1. isolated neutral Rh–Hg diatomic system, state: lowest found, energy reference: free atoms: scalar-relativistic Hartree-Fock (remark: not checked against measurements) interaction energy (1.5 Å apart) 38.17 eV, interaction energy (1.6 Å apart) 26.07 eV, interaction energy (1.8 Å apart) 12.12 eV, interaction energy (2 Å apart) 5.307 eV, interaction energy (2.2 Å apart) 2.237 eV, interaction energy (2.4 Å apart) 0.894 eV
2. Br-loss channel forming ZrBr3⁻ in DEA to gaseous ZrBr4: CCSD(T)//ωB97X-D3(BJ) (remark: not checked against measurements; a ground state's spin is unsure) thermochemical threshold energy at 0 K 2.71 eV
3. sinoite (Si2ON2), point defect Ru(i): HSE06 (remark: a lower state may be missing; a charge may not be stable; the carriers may be the host's own; this method missed its lab check) lowest stable charge -3 e
4. α-Al2O3 [R-3c], N on O's site next to a vacancy of O, charge +3, atom: O with 1 N at 1.56 Å and 2 Al at 1.88 Å, 1.6 Å from the defect: PBEsol ΔSCF on r2SCAN geometries (remark: such values missed their lab check) core-level O 1s binding-energy shift (relative to the perfect crystal) 2.16 eV
5. gaseous GaF2I, name: difluoroiodogallium: ωB97M-V//ωB97X-D3(BJ) change in the cation's energy on relaxing from the neutral's geometry -0.39 eV, change in the anion's energy on relaxing from the neutral's geometry -1.27 eV
6. ZrO2 (polar orthorhombic, Pca2_1) with Ge on 6.25% of cation sites, dopants filling adjacent cation planes in turn, the planes perpendicular to the orthorhombic c axis of the polar phase, uniform P → −P switching, polar ↔ spacer layer conversion, unstressed Zr30Ge2O64 cell: r2SCAN+rVV10 (remark: this method missed its lab check; real films switch at far lower fields) intrinsic coercive field from the path's steepest slope (forward) 5.1 MV/cm, intrinsic coercive field from the path's steepest slope (backward) 7.1 MV/cm
7. bare NiAl(110), Al atom (bonded to C and 2 Cl, and to Ni of the surface) of intact adsorbed AlMeCl2, coverage 1.08 per nm²: r2SCAN ΔSCF on r2SCAN+rVV10 geometries (remark: its lab check passed, but had no case like this) core-level Al 2p3/2 binding-energy shift (relative to the substrate's own line) 0.88 eV, initial-state part of the Al 2p3/2 shift (relative to the substrate's own line) 0.38 eV, final-state (screening) part of the Al 2p3/2 shift (relative to the substrate's own line) 0.50 eV
8. amorphous In-Ga-Zn oxide (In:Ga:Zn = 1:2:1), In atom (neighbours O at 2.06, 2.15, 2.15 and 2.35 Å; H at 1.86 Å; nearest metal Ga at 2.92 Å; 1.86 Å from the defect) at an O vacancy holding one H (charge 0; as H on metal; the missing O was bonded to 2 In and 1 Ga; nearest metals Zn at 1.7 Å, Ga at 1.9 Å, In at 2.4 Å, In at 2.5 Å and In at 3.8 Å): HSE06 on r2SCAN geometries (remark: a learned potential made the glass; it may ionize in a larger cell; this form is never the stable one in HSE06) net s spin on the atom (in its PAW sphere) 0.071 electrons, net p spin on the atom (in its PAW sphere) 0.048 electrons, net d spin on the atom (in its PAW sphere) 0.007 electrons
9. loss of AsH3 from AlCl(AsH3) to give AlCl in the gas phase: B2GP-PLYP-D3(BJ)//ωB97X-D3(BJ) (remark: not checked against measurements) bond dissociation energy at 0 K 0.11 eV
10. GaF3(01-12) with an extra GaF3 formula unit, reaction Ga(acac)2* + F* + Hacac(g) → Ga(acac)3* + HF(g) at the added Ga atom (originally bonded to 6 F), periodic surface cell, 2.01 nm² in area: ωB97M-V//r2SCAN+rVV10 (remark: not checked against measurements; a state may be metastable; crowded by its periodic images) reaction energy of the ligand's uptake 0.33 eV
11. MoO2/MoSi2(10-11) (hexagonal phase, Si termination): rev-vdW-DF2 (remark: this method missed its lab check) adsorption energy (negative if bound) -6.02 eV, formation energy (against Mo(s), H2O(g) and H2(g)) -1.75 eV
12. the aqueous equilibrium [Co(C6H5O2)(H2O)4]⁺ ⇌ [Co(C6H4O2)(H2O)4] + H⁺, ligand, in any protonation state: catecholate: LC-ωPBE-D3(BJ)/SMD//B3LYP-D4 with no outer waters and a literature proton hydration energy (remark: the same calculation in ωB97M-V/SMD missed its lab check; the method's mean absolute error on like measurements is 4.1 log units) pKa at 25 °C 8.9
13. amorphous In-Ga-Zn oxide (In:Ga:Zn = 2:1:3), Zn atom (neighbours O at 1.93, 2.09 and 2.12 Å; H at 1.62 Å; nearest metal Zn at 2.94 Å; 1.62 Å from the defect) at an O vacancy holding two H (charge 0; as two H on metals; the missing O was bonded to 1 In, 1 Ga and 2 Zn; nearest metals Ga at 1.9 Å, Zn at 2.1 Å, Zn at 2.1 Å, In at 2.4 Å and Zn at 3.3 Å): LAK ΔSCF on r2SCAN geometries (remark: not checked against measurements; a learned potential made the glass) core-level Zn 2p binding-energy shift (relative to its element's mean in the defect-free film) 0.69 eV
14. the gas-phase reaction La(OH)3 → La(OH)2 + OH: a collision-limit estimate on PBE0-D3(BJ) (remark: not checked against measurements) log10 of an upper bound on the high-pressure rate constant in s⁻¹ (200 °C) -36.5, log10 of an upper bound on the high-pressure rate constant in s⁻¹ (300 °C) -27.1, log10 of an upper bound on the high-pressure rate constant in s⁻¹ (400 °C) -20.5
15. gas-phase dissociation RhCp(C2H4) → RhCp + C2H4: ωB97M-V//ωB97X-D3(BJ) (remark: not checked against measurements) bond dissociation energy at 0 K 1.66 eV
16. La3Ni2B2N3 [I4/mmm], r2SCAN structure: PBEsol mean Fermi velocity 5.19 ×10⁵ m/s
17. the gas-phase reaction Pb(NMe2)4 → Pb(NMe2)3 + NMe2: r2SCAN-D4//PBE0-D3(BJ) (remark: not checked against measurements) bond dissociation enthalpy at 298 K 40.2 kJ/mol
18. orthorhombic LuSi [Cmcm, No. 63], Lu_Si-V_Si pair: RPBE (remark: not checked against measurements) binding energy (positive if they attract) (Si vacancy and Lu on Si's site) 1.37 eV
19. the reaction Ti(N(CH3)2)3* → Ti(N(CH3)2)2* + N(CH3)2* on Al-terminated γ-TiAl(110): rev-vdW-DF2 (remark: the program warned about an electronic state) Ti-N distance in the transition state (breaking bond) 3.17 Å, magnitude of the transition state's imaginary frequency (rigid slab) 56 cm-1, net Bader charge on the adsorbate in the transition state -1.32 e, zero-point correction to the forward barrier -0.06 eV
20. gas-phase reaction ScCp2(SH) → ScCp2 + SH: r2SCAN-D4//PBE0-D3(BJ) (remark: not checked against measurements) bond dissociation enthalpy at 298 K 376.8 kJ/mol
21. Ir on free-standing pristine 1L 1H-WSe2 under +2% biaxial strain (tensile): r2SCAN+rVV10 (remark: this method missed its lab check; may not be converged) energy relative to the free atom (at the transition state for passing through) -2.23 eV, energy relative to bulk Ir (at the transition state for passing through) 5.35 eV
22. gaseous Pb(OH)2, name: dihydroxolead: B2GP-PLYP-D3(BJ)//ωB97X-D3(BJ) (remark: not checked against measurements) vertical ionization energy 10.09 eV, adiabatic ionization energy 9.56 eV, vertical electron affinity 0.42 eV, adiabatic electron affinity 0.69 eV, anion vertical detachment energy 0.95 eV
23. the reaction cyclo[C(CH)CH(O)CHCCCH]* → CHCCHCCCHCHO* on Ru(10-11): optB88-vdW//rev-vdW-DF2 (remark: not checked against measurements) reaction energy (each species adsorbed separately) -0.51 eV
24. amorphous TiO2 with 4.1 OH per nm², carrying the product of O-H* + Ru(tmm)(CO)3 → O-Ru(CO)3(tmm·H)*, reaction Ru(CO)3(tmm·H)* + H2 → RuH(CO)3* + tmm·H2, 1.46 nm² cell: ωB97M-V//r2SCAN+rVV10 (remark: not checked against measurements; one patch of a glass that a learned potential made) activation barrier (from the adsorbed state) 1.60 eV, transition-state energy (relative to the separated reactants) 1.49 eV, reaction energy (from the separated reactants to the adsorbed products) -0.90 eV, reaction energy (from the separated reactants to the separated products) 0.84 eV, reaction energy (from the separated reactants to the separated products, with the surface annealed) 0.22 eV, desorption energy of the gaseous product 1.74 eV
25. InGaZnO4 in the amorphous state, In atom (bonded to 5 O; 3.87 Å from the defect) at interstitial H (charge -1; as H on metal; nearest metals Ga at 1.7 Å, Zn at 1.7 Å, Ga at 3.0 Å, In at 3.3 Å and Ga at 3.4 Å): r2SCAN (remark: not checked against measurements; a learned potential made the glass; the structure isn't a minimum in HSE06; usually not the lowest form at this charge; without the cell's charged background, about 0.2 eV higher per unit of positive charge; with the core hole its sign may differ) initial-state In 1s binding-energy shift (relative to its element's mean in the defect-free film) 0.60 eV, initial-state In 1s binding-energy shift (relative to the same atom without the defect) 0.13 eV
26. hydroxylated monoclinic HfO2(-111), with 2.3 terminal OH, 2.3 bridging OH and 2.3 H2O per nm², C atom (in C2H3O2; bonded to 2 O and C) of reacted acetic acid (split into C2H3O2 (on Hf) and H (on O)), coverage 0.76 per nm²: HSE06 ΔSCF on r2SCAN+rVV10 geometries (remark: its lab check passed, but had no case like this; other products may be lower; less sure, as electrons probably drifted into a level that the hole pulls down) core-level C 1s binding energy (from the vacuum level of the adsorbate-free surface, calibrated to one measured line) 293.81 eV
27. Al3V [I4/mmm], interstitial Cl, D022 structure: PBEsol + defect scattering theory (remark: not checked against measurements; only the initial slope, as a whole at.% may add far less; a host atom left its site as it relaxed) residual resistivity in the dilute limit (averaged over directions) 182 μΩ cm per at.%
28. reaction SFCl(g) + e⁻ → SCl(g) + F⁻(g): r2SCAN-D4//ωB97X-D3(BJ) (remark: not checked against measurements) thermochemical threshold energy at 0 K 0.21 eV
29. gas-phase dissociative electron attachment e⁻ + Si(iBu)Cl3 → Si(iBu)Cl2⁻ + Cl: r2SCAN-D4//ωB97X-D3(BJ) (remark: not checked against measurements) thermochemical threshold energy at 0 K 2.64 eV
30. decomposition CH3C(CH)OH* → CH3C(CH)O* + H* over MnP-structured RhSi (011), Si termination, axes b < a < c: r2SCAN+rVV10//rev-vdW-DF2 (remark: not checked against measurements) reaction energy (each species adsorbed separately) -0.97 eV
31. splitting of the SiF-Si bond by HF2⁻ at a (111)-type corner atom of a water-solvated ten-atom silicon cage with dangling bonds saturated by hydrogen, 3 additional explicit water molecules, 1 M etchant, associative mechanism: PBE0-D3(BJ)/SMD//B3LYP-D4 (remark: this method missed its lab check) Gibbs energy barrier at 25 °C (largest rise from the reactants or any minimum reached first) 89.5 kJ/mol, log10 of the Eyring rate per bond in s⁻¹ (25 °C, 1 mol/L of etchant) -2.9
32. methyl-terminated OSG (SiCOH) with Me/Si ≈ 0.67 (Si27C18O45H54 cell), reaction Si-O + HBr → Si-Br + H-O of one molecule with one Si-O bond, for a single site chosen for its low-energy product, bond length 1.64 Å, the Si under attack bound to 3 O and 1 C and the departing O to 2 Si at 134° to that bond: r2SCAN on r2SCAN+rVV10 geometries (remark: not checked against measurements; the glass is a bond-switching model) energy of the molecule beside the bond before it reacts (relative to the free gas and the empty glass) 0.08 eV